Computed values

* calcium nickel ruthenium boride Ca3Ni6RuB2 (R-3m, #166): DFT-r2SCAN interband contribution to ε2 at 3 eV 9.9, interband contribution to ε2 at 5 eV 7.2
* tungsten boride W2B (I4/mcm, #140): DFT-r2SCAN interband contribution to ε2 at 3 eV 18, interband contribution to ε2 at 5 eV 14